DFT-LDA gives tetragonal FeNiPt2 [P4/mmm, no. 123] a magnetic moment of 1.11 Bohr magnetons per atom.
r²SCAN gives rhombohedral Ge4SSeTe2 [R3m, no. 160] (ordering with R3m symmetry, 30% of pairs unlike) a mean atomic volume of 25.0 Å^3/atom.
AM05 predicts that tetragonal Al2Nb5Ti [P-4m2, no. 115] has a calculated band-gap energy of 0.00 eV.
GGA-PBEsol gives tetragonal HgPb2S2Te [I-4m2, no. 119] a calculated density of 6.521 g cm⁻³, a mean nearest-neighbour distance of 2.745 Å, a cell parameter a of 4.466 Å, a unit-cell parameter c of 20.60 Å and an avg. NN distance at the Pb site (4 neighbors) of 2.951 Å.